Calculated properties

We ran GFN1-xTB (tight binding) on 4H-SiC [P63mc] (started as P63mc) and found that its relative energy E_rel (reference: R3m structure) is 7.76 meV atom⁻¹.